Calculated properties

NaLiCa4Sb2O2 in I4/mmm, carriers: both / HSE06 with spin-orbit coupling where it matters, at 300 K / density-of-states mass of the electrons in HSE06 0.23 mₑ / density-of-states mass of the holes in HSE06 0.28 mₑ
LiBeSb in R3m, No. 160 / HSE06 / density-of-states mass of the electrons in HSE06 2.47 mₑ / complexity factor of the electrons in HSE06 14.5 / electron mass in HSE06, in the lightest direction 0.29 mₑ / electron mass in HSE06, in the heaviest direction 2.78 mₑ / least vertical distance from the electrons' band to the next, near its edge, in HSE06 0.09 eV / assured complexity factor of the electrons in HSE06 14.5
chalcopyrite-type ZnSiP2 / HSE06 with spin-orbit coupling where it matters, at 300 K / density-of-states mass of the electrons in HSE06 0.43 mₑ
NaSr2SbO in P4/mmm, No. 123, carriers: both / HSE06 with spin-orbit coupling where it matters, at 300 K / density-of-states mass of the electrons in HSE06 0.21 mₑ / density-of-states mass of the holes in HSE06 0.26 mₑ
As2Se3 in Pnma, carriers: electrons / HSE06 with spin-orbit coupling where it matters, at 300 K / density-of-states mass of the electrons in HSE06 1.41 mₑ
AgIn5S8 in F-43m / HSE06 with spin-orbit coupling where it matters, at 300 K / density-of-states mass of the electrons in HSE06 0.14 mₑ
HfTiS6 in P-1, No. 2, carriers: electrons / HSE06 with spin-orbit coupling where it matters, at 300 K / density-of-states mass of the electrons in HSE06 1.20 mₑ
BiHgSbS4 in C2/m / HSE06 / density-of-states mass of the electrons in HSE06 0.42 mₑ / complexity factor of the electrons in HSE06 1 / electron mass in HSE06, in the lightest direction 0.30 mₑ / electron mass in HSE06, in the heaviest direction 0.89 mₑ / least vertical distance from the electrons' band to the next, near its edge, in HSE06 0.55 eV / assured complexity factor of the electrons in HSE06 1
GaAlGe2Si4Te2 in R-3m, No. 166 / HSE06 with spin-orbit coupling where it matters, at 300 K / density-of-states mass of the electrons in HSE06 1.82 mₑ
HfSn2S4 in C2/m / HSE06 with spin-orbit coupling where it matters, at 300 K / density-of-states mass of the electrons in HSE06 1.84 mₑ
zinc-blende ZnSe in F-43m / HSE06 with spin-orbit coupling where it matters, at 300 K / density-of-states mass of the electrons in HSE06 0.14 mₑ
Ga2SeS in P63mc / HSE06 with spin-orbit coupling where it matters, at 300 K / density-of-states mass of the electrons in HSE06 1.41 mₑ
CaGa2N2 in P6_3/mmc, No. 194, carriers: electrons / HSE06 with spin-orbit coupling where it matters, at 300 K / density-of-states mass of the electrons in HSE06 0.21 mₑ
Zr3OS5 in Cm, No. 8 / HSE06 with spin-orbit coupling where it matters, at 300 K / density-of-states mass of the electrons in HSE06 1.39 mₑ
ScSbSe3 in Pnma, No. 62, carriers: electrons / HSE06 with spin-orbit coupling where it matters, at 300 K / density-of-states mass of the electrons in HSE06 0.73 mₑ
Cd4Te3S in R3m, carriers: both / HSE06 with spin-orbit coupling where it matters, at 300 K / density-of-states mass of the electrons in HSE06 0.13 mₑ / density-of-states mass of the holes in HSE06 0.47 mₑ